* RuO2, (100) film, about 11 Å thick: GGA-PBE density of states within about 0.2 eV of the Fermi level 0.592 states/eV per atom
* 2H-VTe2 (P63/mmc), sheet, 4 layers: r²SCAN (remark: doubtful: it includes the strain energy of another functional's geometry) cleavage energy 0.0 J/m²
* Ru2CSi (P21): GGA-PBEsol density of states within about 0.2 eV of the Fermi level 0.335 states/eV per atom
* CoCu3 (Fm-3m): EAM (force field) (remark: without LO-TO splitting) highest zone-center phonon 238 cm⁻¹
* wurtzite InP (P63mc), Ge substituting for In, 1 in 18: r²SCAN (remark: doubtful) substitution energy 1.5 eV
* tetragonal hafnium titanium nitride (HfTi$_2$N$_3$) (I4/mmm), neutral missing N atom (VN) (next to 1 Hf and 5 Ti), supercell of 30 atoms: GGA-PBE density of states within about 0.4 eV of the Fermi level 0.430 states/eV per atom
* BN, C substituting for N in a sheet, 25% C: DFT-LDA work function 5.7 eV
* orthorhombic aluminum gallium phosphide (AlGa$_2$P$_3$) (Cmc2$_1$), (100) surface plane, 11.6 Å slab: PBE0@PBE computed smallest direct gap 3.131 eV